Simulation summary

We ran a collision-limit estimate on PBE0-D3(BJ) on the gas-phase reaction In(OMe) → In + OMe (remark: not checked against measurements; spin-orbit coupling is treated only roughly) and found that its upper-bound log10 k(p→∞) at 200 °C, with k in s⁻¹ is -19.3, its upper-bound log10 k(p→∞) at 300 °C, with k in s⁻¹ is -13.2 and its upper-bound log10 k(p→∞) at 400 °C, with k in s⁻¹ is -8.9. When the gas-phase reaction GeCl3(acac) → GeCl2(acac) + Cl (acac: acetylacetonato) is calculated with a collision-limit estimate on ωB97M(2)//PBE0-D3(BJ) (remark: not checked against measurements), the upper-bound log10 k(p→∞) at 200 °C, with k in s⁻¹ is -20.8, the upper-bound log10 k(p→∞) at 300 °C, with k in s⁻¹ is -14.2 and the upper-bound log10 k(p→∞) at 400 °C, with k in s⁻¹ is -9.6. We ran a collision-limit estimate on PBE0-D3(BJ) on the gas-phase reaction BF2Cl → BF2 + Cl (remark: not checked against measurements) and found that its upper-bound log10 k(p→∞) at 200 °C, with k in s⁻¹ is -38.5, its upper-bound log10 k(p→∞) at 300 °C, with k in s⁻¹ is -28.8 and its upper-bound log10 k(p→∞) at 400 °C, with k in s⁻¹ is -22.0. When the gas-phase reaction CH3Cl → CH3 + Cl is calculated with a collision-limit estimate on CCSD(T)//PBE0-D3(BJ) (remark: not checked against measurements), the upper-bound log10 k(p→∞) at 200 °C, with k in s⁻¹ is -21.0, the upper-bound log10 k(p→∞) at 300 °C, with k in s⁻¹ is -14.4 and the upper-bound log10 k(p→∞) at 400 °C, with k in s⁻¹ is -9.8. When the gas-phase reaction AsMe2(hmds) → AsMe2 + hmds (hmds: bis(trimethylsilyl)amido) is calculated with a collision-limit estimate on ωB97M-V//PBE0-D3(BJ) (remark: not checked against measurements), the upper-bound log10 k(p→∞) at 200 °C, with k in s⁻¹ is -11.2, the upper-bound log10 k(p→∞) at 300 °C, with k in s⁻¹ is -5.6 and the upper-bound log10 k(p→∞) at 400 °C, with k in s⁻¹ is -1.7. We ran a collision-limit estimate on ωB97M-V//PBE0-D3(BJ) on the gas-phase reaction VCl3(SMe) → VCl3 + SMe (remark: not checked against measurements; unsure, as CCSD(T) disagrees) and found that its upper-bound log10 k(p→∞) at 200 °C, with k in s⁻¹ is -2.8, its upper-bound log10 k(p→∞) at 300 °C, with k in s⁻¹ is 0.9 and its upper-bound log10 k(p→∞) at 400 °C, with k in s⁻¹ is 3.5. When the gas-phase reaction In(allyl)Cl2 → InCl2 + allyl is calculated with a collision-limit estimate on ωB97M-V//PBE0-D3(BJ) (remark: not checked against measurements), the upper-bound log10 k(p→∞) at 200 °C, with k in s⁻¹ is -3.2, the upper-bound log10 k(p→∞) at 300 °C, with k in s⁻¹ is 0.6 and the upper-bound log10 k(p→∞) at 400 °C, with k in s⁻¹ is 3.2. When the gas-phase reaction PbBr3 → PbBr2 + Br is calculated with a collision-limit estimate on ωB97M-V//PBE0-D3(BJ) (remark: not checked against measurements), the upper-bound log10 k(p→∞) at 200 °C, with k in s⁻¹ is 8.3, the upper-bound log10 k(p→∞) at 300 °C, with k in s⁻¹ is 9.7 and the upper-bound log10 k(p→∞) at 400 °C, with k in s⁻¹ is 10.7. When the gas-phase reaction Ta(NH2)5 → Ta(NH2)4 + NH2 is calculated with a collision-limit estimate on PBE0-D3(BJ) (remark: not checked against measurements), the upper-bound log10 k(p→∞) at 200 °C, with k in s⁻¹ is -18.6, the upper-bound log10 k(p→∞) at 300 °C, with k in s⁻¹ is -12.2 and the upper-bound log10 k(p→∞) at 400 °C, with k in s⁻¹ is -7.7. When the gas-phase reaction Rh(MeCp)(C4H6) → Rh(C4H6) + MeCp (C4H6: butadiene) is calculated with a collision-limit estimate on r2SCAN-D4//PBE0-D3(BJ) (remark: not checked against measurements), the upper-bound log10 k(p→∞) at 200 °C, with k in s⁻¹ is -25.6, the upper-bound log10 k(p→∞) at 300 °C, with k in s⁻¹ is -17.4 and the upper-bound log10 k(p→∞) at 400 °C, with k in s⁻¹ is -11.7. We ran a collision-limit estimate on ωB97M(2)//PBE0-D3(BJ) on the gas-phase reaction GeF3(OH) → GeF2(OH) + F (remark: not checked against measurements) and found that its upper-bound log10 k(p→∞) at 200 °C, with k in s⁻¹ is -40.0, its upper-bound log10 k(p→∞) at 300 °C, with k in s⁻¹ is -29.9 and its upper-bound log10 k(p→∞) at 400 °C, with k in s⁻¹ is -22.8. When the gas-phase reaction NiCl2(PMe3)2 → NiCl(PMe3)2 + Cl is calculated with a collision-limit estimate on PBE0-D3(BJ) (remark: not checked against measurements; a ground state's spin is unsure), the upper-bound log10 k(p→∞) at 200 °C, with k in s⁻¹ is -17.4, the upper-bound log10 k(p→∞) at 300 °C, with k in s⁻¹ is -11.3 and the upper-bound log10 k(p→∞) at 400 °C, with k in s⁻¹ is -7.0.